* Si3AsH6 (P-3): a fit to the RPA's screening (on r²SCAN's bands) range-separation parameter of the model dielectric function 0.98 Å⁻¹
* Ge51Pb (P1, No. 1): r²SCANh density ρ 5.44 g/cm^3, decomposition energy (negative if stable) 62 meV per atom
* Cs3N8O8Sc8Zr4 (R-3m, No. 166): r²SCAN+rVV10 formation enthalpy -2.7 eV atom⁻¹
* AcO3V (C2/c, No. 15): HSE06 magnetic moment per atom 0.0 μB per atom
* LiPt2Ti(110) surface (Fm-3m, No. 225): r2SCAN E_surf 1.4 J m⁻²
* BaO6 (barium ozonide) (C2/m, No. 12): r²SCAN+rVV10 magnetic moment per atom 0.0 μB per atom
* KO12Si4Ti2 (C2/m, No. 12): r2SCAN average volume per atom 12 A^3/atom
* GaHfNi4(111) surface (F-43m, No. 216), slab: large: learned potential, on a structure that it relaxed and DFT didn't MLIP adsorption energy of H (MLIP-relaxed structure, no DFT relaxation) -0.80 eV, MLIP adsorption energy of N (MLIP-relaxed structure, no DFT relaxation) -0.43 eV, ΔE_H* − ΔE_N* (ML potential, geometry relaxed by the same potential and not by DFT) -0.37 eV
* Al3Ni5Si5 (R3m, No. 160): r2SCAN average volume per atom 13 A^3/atom
* CuGa15As15I (Cm), (310) surface: r2SCAN E_surf 0.6 J m⁻²
* BaHf6N9 (P-31m, No. 162): r2SCAN compression modulus 118 GPa
* In2Mg4N (Cmmm, No. 65): r2SCAN compression modulus 66 GPa
* SnGe2Si (R3): HSE06 magnetic moment per atom 0.0 μB per atom
* B12Se2Y3 (I4/mmm, No. 139): r2SCAN magnetic moment per atom 0.0 μB per atom
* BaGeLi2S4 (I-42m, No. 121): r2SCAN (remark: no self-trapped carrier was found) EST (hole) 0.00 eV
* Cs2Na2SnSi11As8P4 (Pm): r2SCAN formation enthalpy -0.3 eV atom⁻¹